DFT results

WC run on orthorhombic Ba₂CaS₄Sr (Cmmm, no. 65) (remark: doubtful) finished: conduction-band effective mass = 0.43 mₑ
HSE12s run on rhombohedral FrLuSe₂ (R-3m, no. 166) finished: conduction-band effective mass = 0.41 mₑ
PBEsol run on K3NaOBr2 (I4mm) finished: conduction-band effective mass = 0.38 mₑ
PBEsol run on CaBiO2Br (P21/m) finished: conduction-band effective mass = 0.65 mₑ
BEEF-vdW run on monoclinic ordered In₀.₅Al₀.₅Se (Cc, no. 9) finished: conduction-band effective mass = 0.27 mₑ
r2SCAN+rVV10 run on monoclinic PdSe₃Si (C2/m, no. 12) finished: conduction-band effective mass = 0.38 mₑ
rVV10 run on rhombohedral CdI₂ (R-3m, no. 166), freestanding sheet, 1L finished: conduction-band effective mass = 0.48 mₑ
r2SCAN+D3(BJ) run on rhombohedral HInKSb (R3m, no. 160) finished: conduction-band effective mass = 0.10 mₑ
rev-vdW-DF2 run on orthorhombic AgHS (Aem2, no. 39) finished: conduction-band effective mass = 0.52 mₑ
HISS run on monoclinic As₂Ca₃PS₃Y₃ (Cm, no. 8) (remark: doubtful) finished: conduction-band effective mass = 0.31 mₑ
optB88-vdW run on monoclinic AsBaO₈PSe (Cm, no. 8) finished: conduction-band effective mass = 0.91 mₑ
r2SCAN run on rhombohedral Cl₆HgMnRb₂ (R-3, no. 148) (remark: not the ground state) finished: conduction-band effective mass = 0.34 mₑ